Relaxed structures from a DFT study of a Mo vacancy near the interface of amorphous SiO2 on monolayer MoS2

They can include metastable forms and reference structures, such as a clean host or a free molecule. Learned potentials proposed many of the starting structures, and made any amorphous part.

A periodic cell (H8Mo15O86S32Si41, charge -2), relaxed in r2SCAN+rVV10:
182
Lattice="12.6898 0 0 0 10.9897 0 0 0 22.2049" pbc="T T T"
S 2.149 2.661 1.412
S 5.332 2.814 1.422
S 3.804 5.611 1.36
S 0.577 0.003 1.508
S 3.74 0.012 1.474
S 6.932 0.094 1.475
S 10.113 0.109 1.508
S 8.549 2.845 1.485
S 6.958 5.597 1.455
S 5.347 8.332 1.467
S 8.523 8.359 1.496
S 11.765 2.904 1.58
S 10.1 5.603 1.559
S 2.117 8.236 1.57
S 11.673 8.295 1.575
S 0.578 5.536 1.739
Mo 3.758 1.89 2.966
Mo 6.925 1.936 3.014
Mo 5.308 4.675 2.951
Mo 3.773 7.341 3.011
Mo 6.93 7.424 3.022
Mo 5.344 10.156 3.028
Mo 0.676 1.829 3.059
Mo 10.118 1.94 3.063
Mo 8.494 4.668 3.052
Mo 10.046 7.431 3.105
Mo 2.17 10.098 3.068
Mo 11.664 10.149 3.08
Mo 8.501 10.181 3.053
Mo 11.645 4.77 3.165
Mo 0.541 7.404 3.187
S 3.655 5.49 4.414
S 2.143 2.784 4.535
S 5.294 2.849 4.532
S 0.592 0.019 4.631
S 3.762 0.092 4.573
S 6.904 0.117 4.588
S 10.082 0.112 4.608
S 8.499 2.837 4.601
S 11.757 2.843 4.609
S 6.867 5.573 4.558
S 2.2 8.272 4.65
S 5.334 8.312 4.56
S 8.451 8.36 4.623
S 9.977 5.61 4.667
S 11.615 8.367 4.67
S 0.353 5.687 4.872
H 10.976 1.015 6.484
H 4.921 8.964 6.62
H 11.726 6.424 6.841
O 11.118 1.191 7.423
O 4.654 9.405 7.441
O 11.179 6.558 7.644
H 10.273 8.152 7.597
O 11.009 3.9 7.696
O 9.725 8.955 7.659
O 0.686 2.676 7.906
O 7.266 9.823 7.988
Si 11.743 2.512 8.065
Si 5.728 10.04 8.444
Si 10.934 5.254 8.577
O 5.363 0.612 8.683
Si 8.495 9.018 8.678
O 3.185 2.123 8.841
Si 1.628 2.31 9.178
O 9.456 5.358 9.238
O 8.005 7.547 9.16
Si 4.636 1.784 9.49
O 5.602 3.069 9.468
O 6.725 5.331 9.498
O 11.513 2.265 9.683
O 12.088 5.158 9.72
O 1.034 0.902 9.796
Si 8.12 6.09 9.794
O 5.622 9.323 9.897
O 8.874 9.788 10.055
O 1.414 3.468 10.32
Si 5.636 4.449 10.292
O 4.148 5.065 10.286
O 1.753 6.055 10.44
Si 12.243 1.058 10.469
O 11.313 10.728 10.454
Si 0.671 4.867 10.654
O 3.838 7.584 10.726
Si 9.791 10.661 11.008
O 9.189 1.189 11.114
O 4.459 1.485 11.08
Si 3.238 6.145 11.055
Si 4.636 8.91 11.078
O 3.53 10.066 11.345
O 8.197 6.033 11.42
O 5.971 4.316 11.887
O 12.537 1.452 12.022
O 10.647 5.941 11.985
Si 3.822 0.458 12.14
O 9.23 3.619 12.182
O 0.275 4.962 12.25
O 7.071 2.083 12.416
Si 8.696 2.096 12.358
Si 9.236 5.245 12.358
O 5.551 8.714 12.412
O 0.836 10.039 12.527
O 9.782 10.039 12.521
O 2.456 1.1 12.709
O 3.194 5.904 12.673
O 12.619 7.575 12.739
Si 0.921 0.634 12.902
Si 11.981 6.094 12.878
Si 6.166 3.251 13.076
O 4.868 0.073 13.324
Si 0.783 8.729 13.467
Si 5.861 9.802 13.576
O 7.385 10.302 13.568
O 9.169 1.293 13.708
O 4.763 2.758 13.729
O 2.295 8.17 13.71
Si 8.948 10.659 13.776
O 8.977 5.557 13.915
Si 2.872 6.688 14.052
O 7.006 3.843 14.342
O 0.506 0.835 14.443
O 11.521 5.953 14.431
O 4.254 6.795 14.904
O 0.141 9.229 14.886
O 1.723 5.969 14.971
O 5.579 9.103 14.995
Si 10.02 6.007 15.06
Si 4.181 2.819 15.248
O 9.471 10.048 15.161
O 2.91 3.781 15.262
O 9.449 7.444 15.529
Si 0.395 10.679 15.582
O 3.737 1.362 15.773
Si 6.884 3.654 15.95
Si 4.902 7.923 15.865
Si 1.936 4.78 16.063
O 5.307 3.441 16.243
O 10.047 4.956 16.287
Si 9.33 8.877 16.266
O 1.802 10.638 16.364
O 7.682 2.329 16.458
O 0.629 3.924 16.542
O 11.933 0.164 16.562
O 7.499 4.905 16.782
O 3.73 8.59 16.758
O 6.035 7.353 16.888
Si 2.804 0.77 16.955
O 7.927 9.102 17.065
O 10.583 8.927 17.259
O 2.609 5.37 17.42
O 9.758 1.118 17.532
Si 8.976 4.897 17.502
O 1.973 1.954 17.662
Si 8.506 2.066 17.844
Si 11.29 0.802 17.89
Si 0.746 2.993 17.899
Si 6.762 8.372 17.956
O 3.723 10.984 18.022
O 12.093 2.167 18.247
Si 3.923 9.381 18.169
O 9.068 3.518 18.338
O 9.303 6.156 18.424
O 0.061 8.506 18.642
O 5.505 9.225 18.564
Si 11.229 9.064 18.734
O 7.627 1.31 18.96
Si 2.229 5.219 19.014
O 1.149 3.99 19.102
O 2.779 8.807 19.148
O 11.324 10.666 19.062
O 7.521 7.785 19.252
H 6.859 1.714 19.367
O 1.519 6.552 19.559
Si 8.983 7.178 19.646
Si 1.343 8.158 19.598
O 10.205 8.262 19.709
O 3.599 4.906 19.8
H 3.641 5.044 20.756
O 8.908 6.378 21.024
O 0.89 8.735 21.017
H 8.13 6.349 21.592
H 1.405 8.572 21.827

A periodic cell (H8Mo15O86S32Si41, charge -1, net moment 1 μB), relaxed in r2SCAN+rVV10:
182
Lattice="12.6898 0 0 0 10.9897 0 0 0 22.2049" pbc="T T T"
S 3.827 0.028 1.516
S 0.629 0.068 1.532
S 6.992 0.093 1.509
S 10.154 0.131 1.526
S 2.264 2.716 1.503
S 5.417 2.806 1.492
S 8.601 2.857 1.525
S 6.981 5.582 1.487
S 5.396 8.311 1.487
S 8.553 8.354 1.531
S 11.807 2.902 1.554
S 10.147 5.614 1.557
S 0.57 5.672 1.611
S 2.187 8.314 1.564
S 11.69 8.377 1.552
S 3.457 5.367 2.032
Mo 0.711 1.893 3.078
Mo 3.846 1.86 3.054
Mo 7.001 1.919 3.07
Mo 10.186 1.96 3.083
Mo 5.486 4.6 3.062
Mo 8.558 4.689 3.083
Mo 11.728 4.755 3.122
Mo 6.962 7.401 3.067
Mo 10.117 7.449 3.102
Mo 0.559 7.468 3.133
Mo 3.822 7.507 3.083
Mo 2.219 10.149 3.091
Mo 5.422 10.135 3.069
Mo 8.558 10.186 3.078
Mo 11.711 10.197 3.098
S 3.425 5.356 4.073
S 0.639 0.082 4.645
S 3.838 0.056 4.624
S 6.982 0.099 4.635
S 10.127 0.132 4.632
S 2.268 2.744 4.597
S 5.405 2.81 4.632
S 8.587 2.852 4.634
S 11.81 2.886 4.614
S 6.961 5.583 4.65
S 5.41 8.309 4.641
S 8.523 8.35 4.635
S 10.098 5.615 4.655
S 0.488 5.709 4.746
S 2.21 8.332 4.667
S 11.67 8.4 4.673
H 4.919 8.947 6.687
H 10.567 0.917 6.978
H 11.737 6.467 6.951
O 11.454 1.225 7.182
O 4.637 9.468 7.452
H 10.304 8.252 7.638
O 11.017 3.886 7.687
O 11.144 6.554 7.716
O 9.741 9.043 7.686
Si 11.809 2.525 8.049
O 0.742 2.738 7.952
O 7.259 9.811 7.992
Si 5.729 10.05 8.473
Si 10.916 5.216 8.614
O 5.394 0.624 8.727
Si 8.494 9.027 8.698
O 3.2 2.117 8.894
O 8.065 7.528 9.128
Si 1.646 2.313 9.234
O 9.429 5.293 9.251
Si 4.659 1.796 9.53
O 5.606 3.094 9.473
O 6.7 5.368 9.498
O 11.485 2.227 9.638
O 1.02 0.896 9.791
O 12.068 5.096 9.752
Si 8.118 6.08 9.797
O 5.629 9.296 9.904
O 8.836 9.788 10.085
Si 5.618 4.476 10.294
O 4.129 5.091 10.269
O 1.409 3.444 10.396
O 1.721 6.039 10.448
O 11.286 10.713 10.435
Si 12.223 1.039 10.456
Si 0.654 4.846 10.701
O 3.78 7.61 10.698
Si 3.211 6.161 11.045
Si 9.775 10.659 11.026
O 9.179 1.19 11.119
O 4.499 1.507 11.12
Si 4.608 8.913 11.071
O 3.533 10.1 11.313
O 8.191 6.037 11.421
O 5.943 4.338 11.888
O 12.505 1.444 12.008
O 10.635 5.949 12.003
Si 3.818 0.471 12.147
O 9.223 3.622 12.177
O 0.256 4.965 12.292
O 7.053 2.102 12.406
Si 8.678 2.104 12.359
Si 9.224 5.246 12.364
O 5.503 8.698 12.414
O 0.819 10.048 12.517
O 9.782 10.045 12.537
O 2.438 1.118 12.673
O 3.195 5.933 12.663
O 12.605 7.581 12.757
Si 0.909 0.643 12.887
Si 11.961 6.105 12.909
Si 6.134 3.259 13.067
O 4.832 0.052 13.348
Si 0.769 8.745 13.467
O 7.362 10.302 13.522
Si 5.842 9.788 13.569
O 9.138 1.297 13.711
O 4.731 2.748 13.71
O 2.287 8.198 13.703
Si 8.918 10.665 13.774
O 8.95 5.542 13.921
Si 2.851 6.71 14.04
O 6.957 3.854 14.341
O 0.524 0.851 14.434
O 11.483 5.974 14.458
O 1.675 5.988 14.919
O 4.214 6.808 14.926
O 0.128 9.252 14.884
O 5.61 9.082 14.994
Si 9.975 6.01 15.073
Si 4.133 2.816 15.222
O 2.899 3.825 15.232
O 9.415 10.054 15.167
O 9.379 7.443 15.527
Si 0.337 10.709 15.576
O 3.619 1.372 15.726
Si 6.843 3.629 15.942
Si 4.883 7.937 15.869
Si 1.88 4.798 16.009
O 5.27 3.377 16.241
O 9.998 4.974 16.312
Si 9.301 8.876 16.263
O 7.68 2.312 16.415
O 11.804 0.202 16.47
O 0.58 3.917 16.468
O 1.684 10.685 16.463
O 3.722 8.658 16.739
O 7.439 4.878 16.794
O 5.99 7.364 16.923
Si 2.735 0.817 16.961
O 7.915 9.114 17.095
O 10.581 8.904 17.226
O 2.514 5.408 17.375
Si 8.915 4.887 17.516
O 9.666 1.073 17.613
O 1.956 2.029 17.689
Si 8.432 2.072 17.846
Si 0.673 3.022 17.847
Si 11.229 0.797 17.851
O 3.709 0.063 18
Si 6.736 8.386 17.967
Si 3.913 9.45 18.146
O 12.037 2.168 18.181
O 9.032 3.503 18.341
O 9.21 6.138 18.461
O 5.506 9.311 18.542
O 0.056 8.464 18.633
Si 11.233 9.048 18.698
H 6.859 0.776 18.827
O 7.408 1.549 18.978
O 1.02 4.05 19.047
Si 2.162 5.219 18.97
O 11.354 10.65 19.008
O 2.776 8.876 19.133
O 7.479 7.813 19.279
O 1.61 6.59 19.58
Si 1.36 8.184 19.581
Si 8.952 7.207 19.654
O 10.189 8.271 19.677
H 3.814 3.937 19.792
O 3.484 4.837 19.817
O 0.895 8.769 20.999
O 8.915 6.525 21.1
H 8.099 6.195 21.489
H 1.449 8.664 21.788

A periodic cell (H8Mo15O86S32Si41, charge -1, net moment 1 μB), relaxed in r2SCAN+rVV10:
182
Lattice="12.6898 0 0 0 10.9897 0 0 0 22.2049" pbc="T T T"
S 3.831 5.621 1.35
S 2.141 2.702 1.405
S 5.318 2.813 1.411
S 6.96 5.588 1.45
S 0.556 0.029 1.501
S 3.719 0.005 1.453
S 6.915 0.088 1.462
S 10.092 0.104 1.496
S 8.529 2.834 1.479
S 5.345 8.331 1.457
S 8.517 8.352 1.486
S 11.722 2.885 1.556
S 10.105 5.587 1.555
S 2.111 8.223 1.567
S 11.652 8.311 1.556
S 0.582 5.554 1.705
Mo 3.716 1.885 2.949
Mo 5.311 4.668 2.94
Mo 6.903 1.925 3.005
Mo 8.489 4.657 3.045
Mo 3.788 7.337 3.011
Mo 6.927 7.42 3.012
Mo 5.327 10.158 3.015
Mo 8.487 10.174 3.041
Mo 0.633 1.868 3.055
Mo 10.096 1.927 3.063
Mo 10.044 7.428 3.092
Mo 2.15 10.105 3.05
Mo 11.645 10.16 3.072
Mo 11.648 4.72 3.156
Mo 0.495 7.381 3.161
S 2.138 2.82 4.519
S 5.272 2.847 4.514
S 3.682 5.533 4.453
S 5.338 8.317 4.548
S 0.578 0.039 4.613
S 3.735 0.089 4.557
S 6.887 0.11 4.579
S 10.052 0.1 4.608
S 8.475 2.826 4.598
S 11.712 2.835 4.614
S 6.867 5.57 4.551
S 9.988 5.595 4.649
S 2.177 8.264 4.621
S 8.45 8.353 4.616
S 11.599 8.373 4.661
S 0.348 5.689 4.849
H 4.923 9.047 6.624
H 11.726 6.415 6.903
O 11.305 1.233 7.13
O 4.709 9.726 7.279
H 10.851 0.458 7.474
O 11.048 3.853 7.669
O 11.161 6.524 7.691
H 10.353 8.339 7.661
O 9.821 9.145 7.769
O 0.736 2.662 7.927
Si 11.796 2.469 8.034
O 7.296 9.828 8.02
Si 5.75 10.08 8.445
Si 10.938 5.186 8.591
Si 8.527 9.05 8.733
O 5.457 0.624 8.868
O 3.209 2.065 8.893
O 8.146 7.523 9.091
Si 1.649 2.264 9.214
O 9.452 5.26 9.234
O 5.579 3.145 9.459
O 6.732 5.387 9.49
Si 4.668 1.827 9.572
O 11.485 2.165 9.621
O 12.079 5.061 9.739
O 5.534 9.142 9.749
O 1.025 0.848 9.784
Si 8.161 6.078 9.778
O 8.816 9.781 10.149
Si 5.637 4.519 10.296
O 4.175 5.19 10.279
O 1.409 3.402 10.368
O 1.726 6 10.439
O 11.285 10.681 10.436
Si 12.237 1 10.46
Si 0.662 4.807 10.688
O 3.657 7.678 10.823
Si 4.596 8.942 11.029
O 9.209 1.195 11.14
Si 3.192 6.176 11.079
Si 9.783 10.656 11.062
O 4.495 1.627 11.175
O 3.605 10.203 11.246
O 8.23 6.053 11.402
O 5.966 4.356 11.888
O 12.521 1.414 12.005
O 10.67 5.966 11.985
Si 3.847 0.529 12.161
O 9.256 3.639 12.177
O 0.265 4.929 12.279
O 5.57 8.776 12.323
O 7.081 2.124 12.409
Si 8.706 2.124 12.371
Si 9.259 5.265 12.355
O 0.872 10.031 12.525
O 9.814 10.062 12.576
O 2.45 1.124 12.703
O 3.162 5.887 12.687
O 12.67 7.561 12.74
Si 0.926 0.628 12.899
Si 11.999 6.097 12.892
Si 6.162 3.281 13.073
O 4.853 0.072 13.353
Si 0.81 8.728 13.476
Si 5.873 9.809 13.539
O 7.389 10.337 13.54
O 9.166 1.326 13.728
O 4.766 2.773 13.736
O 2.324 8.179 13.735
Si 8.944 10.695 13.804
O 8.985 5.574 13.909
Si 2.868 6.681 14.067
O 7 3.875 14.34
O 0.505 0.836 14.435
O 11.52 5.984 14.441
O 4.257 6.767 14.91
O 5.63 9.046 14.931
O 0.148 9.235 14.884
O 1.706 5.981 14.982
Si 10.016 6.033 15.062
O 9.441 10.087 15.196
Si 4.184 2.832 15.257
O 2.93 3.816 15.281
O 9.428 7.468 15.52
Si 0.382 10.688 15.582
O 3.706 1.378 15.765
Si 4.924 7.912 15.837
Si 6.895 3.651 15.945
Si 1.926 4.793 16.072
O 5.324 3.415 16.254
O 10.051 4.992 16.295
Si 9.322 8.891 16.274
O 7.719 2.323 16.412
O 1.774 10.657 16.393
O 11.898 0.174 16.538
O 0.626 3.92 16.538
O 3.764 8.63 16.708
O 7.506 4.892 16.795
O 6.037 7.347 16.886
Si 2.789 0.789 16.961
O 7.926 9.114 17.089
O 10.585 8.919 17.256
O 2.576 5.4 17.433
Si 8.983 4.89 17.509
O 9.728 1.084 17.584
O 1.972 1.97 17.689
Si 8.49 2.075 17.831
Si 11.278 0.797 17.887
Si 0.731 2.999 17.901
O 3.733 0.009 18.009
Si 6.761 8.359 17.955
Si 3.933 9.395 18.133
O 12.08 2.165 18.238
O 9.106 3.502 18.323
O 9.292 6.131 18.465
O 5.518 9.247 18.548
O 0.066 8.479 18.635
Si 11.242 9.057 18.725
H 6.777 0.925 18.763
O 7.492 1.529 18.973
Si 2.21 5.22 19.023
O 1.113 4.007 19.106
O 2.792 8.794 19.1
O 11.355 10.656 19.054
O 7.513 7.773 19.255
O 1.537 6.556 19.614
Si 1.36 8.161 19.581
Si 8.988 7.19 19.653
O 10.212 8.267 19.708
O 3.585 4.872 19.788
H 3.638 4.99 20.743
O 0.928 8.79 20.992
O 8.924 6.502 21.098
H 8.096 6.155 21.447
H 1.462 8.624 21.785

A periodic cell (H8Mo15O86S32Si41, charge -1, net moment 1 μB), relaxed in r2SCAN+rVV10:
182
Lattice="12.6898 0 0 0 10.9897 0 0 0 22.2049" pbc="T T T"
S 3.846 5.632 1.345
S 3.736 0.018 1.446
S 2.158 2.713 1.397
S 5.335 2.826 1.405
S 6.975 5.6 1.445
S 0.573 0.041 1.494
S 6.933 0.1 1.456
S 10.109 0.116 1.492
S 8.545 2.847 1.473
S 11.739 2.897 1.548
S 10.121 5.6 1.549
S 5.362 8.343 1.452
S 8.534 8.365 1.481
S 2.128 8.236 1.56
S 11.668 8.323 1.55
S 0.598 5.567 1.697
Mo 3.733 1.897 2.942
Mo 5.327 4.681 2.935
Mo 0.65 1.88 3.048
Mo 6.92 1.937 2.999
Mo 8.505 4.67 3.039
Mo 3.805 7.349 3.005
Mo 6.943 7.433 3.006
Mo 2.167 10.118 3.043
Mo 5.343 10.17 3.008
Mo 8.503 10.187 3.036
Mo 10.113 1.941 3.056
Mo 11.664 4.733 3.148
Mo 10.061 7.441 3.086
Mo 11.663 10.172 3.067
Mo 0.512 7.394 3.155
S 3.7 5.546 4.448
S 2.154 2.832 4.511
S 5.288 2.858 4.508
S 6.883 5.582 4.545
S 5.354 8.33 4.543
S 0.596 0.051 4.606
S 3.752 0.102 4.55
S 6.903 0.122 4.574
S 10.07 0.113 4.603
S 8.492 2.839 4.591
S 11.729 2.848 4.606
S 10.005 5.607 4.643
S 2.194 8.277 4.615
S 8.466 8.365 4.61
S 11.616 8.384 4.656
S 0.365 5.7 4.841
H 4.907 9.052 6.618
H 11.732 6.405 6.916
O 11.42 1.193 7.137
H 10.706 0.584 7.347
O 4.696 9.729 7.274
O 11.039 3.838 7.673
O 11.16 6.51 7.699
H 10.345 8.326 7.654
O 9.793 9.121 7.743
O 0.75 2.679 7.936
Si 11.815 2.467 8.035
O 7.283 9.812 8.015
Si 5.739 10.069 8.443
Si 10.933 5.171 8.597
Si 8.516 9.034 8.725
O 5.457 0.612 8.877
O 3.213 2.057 8.901
O 8.136 7.511 9.099
Si 1.654 2.259 9.222
O 9.447 5.248 9.238
O 5.582 3.133 9.467
O 6.727 5.376 9.496
Si 4.671 1.815 9.58
O 11.484 2.16 9.618
O 12.075 5.04 9.744
O 5.518 9.123 9.741
O 1.024 0.841 9.778
Si 8.156 6.066 9.784
O 8.814 9.774 10.135
Si 5.633 4.508 10.303
O 4.17 5.177 10.282
O 1.412 3.39 10.383
O 1.719 5.988 10.442
O 11.282 10.67 10.433
Si 12.233 0.988 10.451
Si 0.658 4.793 10.695
O 3.647 7.666 10.829
Si 4.589 8.93 11.027
O 9.203 1.183 11.136
Si 3.185 6.163 11.082
Si 9.779 10.645 11.054
O 4.495 1.615 11.183
O 3.601 10.193 11.245
O 8.226 6.04 11.408
O 5.96 4.346 11.895
O 12.517 1.4 11.997
O 10.666 5.954 11.99
Si 3.842 0.516 12.164
O 9.254 3.626 12.177
O 0.261 4.916 12.285
O 5.568 8.767 12.317
O 7.078 2.114 12.41
Si 8.703 2.111 12.369
Si 9.256 5.251 12.359
O 0.869 10.018 12.524
O 9.805 10.046 12.567
O 2.444 1.112 12.704
O 3.156 5.872 12.69
O 12.666 7.548 12.742
Si 0.92 0.616 12.895
Si 11.994 6.085 12.897
Si 6.158 3.269 13.078
O 4.845 0.056 13.357
Si 0.807 8.716 13.477
Si 5.869 9.796 13.537
O 7.384 10.327 13.537
O 9.165 1.311 13.724
O 4.763 2.76 13.74
O 2.32 8.166 13.737
Si 8.94 10.68 13.797
O 8.982 5.556 13.913
Si 2.862 6.668 14.069
O 6.997 3.862 14.344
O 0.496 0.824 14.43
O 11.516 5.973 14.445
O 4.252 6.752 14.912
O 5.63 9.027 14.926
O 0.143 9.224 14.883
O 1.7 5.969 14.983
Si 10.012 6.018 15.067
O 9.438 10.07 15.189
Si 4.18 2.822 15.26
O 2.925 3.805 15.283
O 9.421 7.452 15.524
Si 0.376 10.678 15.579
O 3.704 1.368 15.77
Si 4.92 7.898 15.835
Si 6.89 3.639 15.949
Si 1.92 4.781 16.073
O 5.319 3.407 16.258
O 10.049 4.977 16.3
Si 9.317 8.879 16.272
O 7.712 2.31 16.416
O 1.769 10.648 16.389
O 11.894 0.164 16.537
O 0.62 3.907 16.539
O 3.762 8.621 16.704
O 7.503 4.88 16.799
O 6.033 7.334 16.886
Si 2.783 0.778 16.962
O 7.92 9.105 17.085
O 10.579 8.909 17.254
O 2.569 5.389 17.435
Si 8.98 4.875 17.514
O 9.723 1.07 17.583
O 1.965 1.957 17.692
Si 8.485 2.061 17.834
Si 11.273 0.786 17.886
Si 0.725 2.987 17.902
Si 6.757 8.348 17.952
O 3.725 10.986 18.012
Si 3.929 9.382 18.13
O 12.073 2.154 18.238
O 9.101 3.487 18.327
O 9.289 6.115 18.471
O 5.515 9.237 18.546
O 0.061 8.466 18.632
Si 11.238 9.046 18.722
H 6.775 0.907 18.767
O 7.489 1.514 18.977
Si 2.203 5.208 19.025
O 1.105 3.995 19.108
O 2.79 8.776 19.096
O 11.352 10.644 19.053
O 7.511 7.763 19.252
O 1.528 6.544 19.617
Si 1.355 8.149 19.578
Si 8.984 7.18 19.654
O 10.209 8.256 19.707
O 3.579 4.86 19.788
H 3.631 4.978 20.744
O 0.926 8.783 20.988
O 8.918 6.498 21.101
H 8.089 6.153 21.45
H 1.464 8.626 21.779

A periodic cell (H8Mo15O86S32Si41), relaxed in r2SCAN+rVV10:
182
Lattice="12.6898 0 0 0 10.9897 0 0 0 22.2049" pbc="T T T"
S 3.926 5.576 1.382
S 5.432 2.768 1.525
S 7.073 5.522 1.476
S 5.449 8.335 1.478
S 8.607 8.325 1.55
S 7.023 0.075 1.565
S 10.198 0.074 1.578
S 2.261 2.649 1.555
S 8.635 2.786 1.574
S 11.852 2.826 1.634
S 0.58 5.582 1.626
S 10.178 5.55 1.593
S 2.24 8.24 1.593
S 11.735 8.303 1.591
S 0.677 10.975 1.597
S 3.843 10.971 1.561
Mo 5.482 4.669 3.001
Mo 3.942 7.362 3.025
Mo 3.843 1.825 3.079
Mo 7.021 1.901 3.122
Mo 10.215 1.893 3.148
Mo 8.587 4.622 3.117
Mo 0.614 7.368 3.15
Mo 6.999 7.363 3.056
Mo 10.146 7.387 3.134
Mo 2.275 10.063 3.146
Mo 5.444 10.108 3.111
Mo 8.591 10.14 3.123
Mo 11.75 10.115 3.147
Mo 0.746 1.797 3.168
Mo 11.75 4.701 3.176
S 3.098 5.092 3.177
S 5.372 2.864 4.622
S 6.95 5.553 4.631
S 5.437 8.228 4.63
S 3.865 0.025 4.671
S 7.003 0.069 4.681
S 10.165 0.056 4.686
S 2.261 2.674 4.687
S 8.607 2.803 4.694
S 11.839 2.824 4.677
S 10.109 5.565 4.697
S 2.312 8.165 4.66
S 8.544 8.293 4.663
S 11.725 8.302 4.702
S 0.68 10.951 4.711
S 0.531 5.615 4.784
H 11.777 6.539 7.04
H 4.766 8.664 7.03
O 11.216 1.308 7.156
O 4.651 9.553 7.375
H 10.855 0.503 7.543
O 11.015 3.921 7.678
O 11.106 6.592 7.736
H 10.307 8.323 7.69
O 9.761 9.128 7.737
O 0.69 2.716 7.93
O 7.255 9.842 7.999
Si 11.751 2.532 8.059
Si 5.719 10.085 8.466
Si 10.894 5.237 8.624
O 5.36 0.651 8.699
Si 8.483 9.065 8.726
O 3.162 2.126 8.87
O 8.077 7.546 9.101
Si 1.608 2.319 9.218
O 9.403 5.298 9.241
O 5.569 3.128 9.436
Si 4.627 1.827 9.511
O 6.68 5.401 9.484
O 11.45 2.229 9.643
O 0.985 0.903 9.783
O 12.049 5.117 9.751
Si 8.102 6.101 9.792
O 5.601 9.284 9.864
O 8.799 9.807 10.125
Si 5.596 4.502 10.278
O 4.112 5.125 10.251
O 1.374 3.456 10.371
O 1.703 6.053 10.439
O 11.254 10.731 10.425
Si 12.201 1.053 10.473
Si 0.635 4.863 10.701
O 3.747 7.64 10.691
Si 3.192 6.185 11.04
O 9.167 1.216 11.132
O 4.482 1.542 11.1
Si 4.59 8.937 11.059
Si 9.753 10.683 11.052
O 3.529 10.137 11.285
O 8.177 6.066 11.412
O 5.924 4.354 11.867
O 12.488 1.46 12.017
O 10.621 5.974 11.997
Si 3.808 0.502 12.132
O 9.205 3.651 12.178
O 0.239 4.981 12.288
O 7.037 2.128 12.406
Si 8.661 2.134 12.37
Si 9.209 5.275 12.364
O 5.499 8.733 12.39
O 0.808 10.07 12.513
O 9.781 10.077 12.561
O 2.425 1.144 12.655
O 3.185 5.953 12.655
O 12.597 7.601 12.751
Si 0.902 0.662 12.891
Si 11.948 6.128 12.906
Si 6.115 3.286 13.059
O 4.823 0.08 13.33
Si 0.759 8.765 13.464
O 7.353 10.327 13.522
Si 5.832 9.816 13.557
O 9.12 1.33 13.722
O 4.714 2.773 13.702
O 2.28 8.221 13.693
Si 8.904 10.698 13.791
O 8.933 5.579 13.918
Si 2.839 6.732 14.031
O 6.935 3.894 14.329
O 0.526 0.871 14.439
O 11.468 5.999 14.454
O 1.655 6.008 14.901
O 4.198 6.827 14.922
O 0.123 9.271 14.883
O 5.589 9.104 14.977
Si 9.962 6.04 15.071
Si 4.119 2.839 15.216
O 2.884 3.847 15.227
O 9.399 10.089 15.185
O 9.369 7.472 15.53
Si 0.333 10.726 15.579
O 3.61 1.393 15.721
Si 6.829 3.661 15.931
Si 4.869 7.96 15.86
Si 1.861 4.821 15.993
O 5.257 3.402 16.235
O 9.983 5.001 16.309
Si 9.291 8.902 16.271
O 7.672 2.345 16.396
O 11.8 0.219 16.474
O 0.567 3.94 16.463
O 1.678 10.703 16.47
O 3.712 8.68 16.736
O 7.424 4.906 16.791
O 5.979 7.39 16.915
Si 2.728 0.839 16.958
O 7.907 9.136 17.109
O 10.573 8.922 17.235
O 2.494 5.447 17.356
Si 8.901 4.909 17.51
O 9.659 1.103 17.603
O 1.951 2.054 17.685
Si 11.221 0.826 17.847
Si 8.419 2.096 17.827
Si 0.667 3.047 17.842
O 3.703 0.086 18
Si 6.722 8.404 17.965
Si 3.904 9.472 18.141
O 12.032 2.194 18.184
O 9.011 3.526 18.338
O 9.203 6.151 18.471
O 5.494 9.325 18.548
O 0.038 8.491 18.672
Si 11.216 9.081 18.707
H 6.817 0.812 18.763
Si 2.158 5.252 18.949
O 7.389 1.561 18.951
O 1.021 4.079 19.039
O 11.337 10.683 19.012
O 2.768 8.898 19.135
O 7.462 7.819 19.279
H 3.969 4.077 19.534
O 1.602 6.608 19.594
Si 8.944 7.233 19.645
Si 1.357 8.204 19.587
O 10.168 8.307 19.69
O 3.498 4.876 19.778
O 0.926 8.776 21.03
O 8.909 6.569 21.112
H 8.14 6.05 21.365
H 1.546 8.696 21.766
